Formula  Symmetry  System  experiment  Functional  Remark  Result
In4C6Te5  P3m1  temperature: 300  -  Boltzmann equation in r2SCAN+rVV10  without scattering by electrons  average lattice thermal conductivity at room temperature (r2SCAN+rVV10) 68.6 W m-1 K-1; r2SCAN BTE phonon thermal conductivity κph in the direction of poorest heat conduction at room temperature 0.39 W m-1 K-1; ratio of largest to smallest principal lattice thermal conductivity at room temperature from the phonon Boltzmann equation at the r²SCAN level 261.46
Ba3Sr2Ge2N6(101)  C2/c  -  -  r²SCAN  -  surface formation energy 0.86 J/m²
AcTiO3  I4/mcm  -  -  r²SCAN  -  volumetric mass density 8.35 g/cc; decomposition energy (negative if stable) -29 meV per atom; cohesion energy 6.86 eV/atom; N(EF) 0.31 per eV per atom
Li2TaNbO4  P-6m2  -  -  r²SCAN  -  volumetric mass density 7.69 g/cc; decomposition energy (negative if stable) 0 meV per atom; cohesion energy 6.19 eV/atom
Bi2MgTiO6  R3  -  -  HSE  without LO-TO splitting  highest optical phonon frequency at Γ 721 cm⁻¹
BiPt5Se3  Pc  -  -  r2SCAN, intrinsic part, bands filled at 300 K  -  spin Hall conductivity σSH from the r2SCAN meta-GGA 176 ħ/e S/cm; σSH (r2SCAN, spin ∥ spin current) 458 ħ/e S/cm
RuZn5  Immm  element: Zn  -  r2SCAN, harmonic  -  r2SCAN rms vibrational amplitude of Zn per Cartesian direction at 298 K 0.096 Å
Ba2Pb(TeO3)3  P3  -  -  r2SCAN+rVV10  -  volume 18.2 Å³/atom
KBiO3  Cmcm  -  KBiO3 (phase not stated): band gap 2.04 eV  HSE  -  theoretical E_gap 2.08 eV
BiOF  Pbcm  -  BiOF (P4/nmm): band gap 3.64 eV  r²SCAN  -  theoretical E_gap 3.64 eV
CsRbSnBrCl5  Imm2  -  -  r²SCAN  -  B0 13 GPa
RbKNi4Co2O12  C2/m  temperature: 300, mass of: K, mass: 85.5  -  Boltzmann equation in r2SCAN+U, with K's mass set to 85.5  -  off-diagonal fraction of the phonon thermal conductivity at room temperature in an r2SCAN+U BTE calculation with the mass of one atomic species changed 1.42 %; four-phonon scattering fraction for heat-carrying phonons at room temperature (BTE, r2SCAN+U, one element's mass changed) 6.6 %; mean free path above which phonons carry half of the heat at room temperature (Boltzmann transport equation, r²SCAN+U, altered mass for one element) 49.9 nm; κL along a at room temperature (r2SCAN+U BTE, one element's mass changed) 68.45 W m-1 K-1; b-axis κL at room temperature (r2SCAN+U, phonon BTE, one element's mass altered) 59.69 W m-1 K-1; κph ∥ c (300 K, phonon BTE, r2SCAN+U, mass of one atomic species changed) 5.76 W m-1 K-1
TiNbBi2  P4mm  -  -  r2SCAN+D4  -  volume 24.8 Å³/atom
Sc4NbOs4Rh  P4/m  -  -  r²SCAN  -  total magnetic moment per atom 0.00 μB/atom
Sc3HfN4  Pm-3m  -  -  r²SCAN  -  shear modulus 184 GPa; tensile modulus 437 GPa
KZrS2(10-14)  R-3m  -  -  r²SCAN  -  surface formation energy 0.35 J/m²
Hf2NH  P3m1  -  -  r²SCAN  -  formation energy per atom -1.25 eV/atom
AgAlSi2As2P2  P-4  -  -  HSE  -  theoretical E_gap 1.65 eV
Sc8ZrN6  R-3  -  -  anisotropic Eliashberg theory in r2SCAN  -  anisotropic Migdal–Eliashberg critical temperature Tc calculated with r²SCAN 0.0 K
MgBeSe2  I-42d  -  -  HSE  -  theoretical direct band gap 3.62 eV
ZnSiSb2  I-42d  temperature: 600, bands: hse06, carriers: holes, doping: 19  -  phonons at Γ and the response to a field (r2SCAN)  -  relative permittivity εr (static, AMSET input) 15.2; effective polar phonon energy 26 meV
Ca5Ti3Ta4N12  P-3m1  -  -  r²SCAN  -  total magnetic moment per atom 0.00 μB/atom
BaTi6O13  P-1  -  -  MPB, on r2SCAN with the gap of HSE06  -  shortest wavelength with anomalous dispersion in a waveguide 640 nm
BaMgTaN3  Cmcm  -  -  r²SCAN  -  volume 14.7 Å³/atom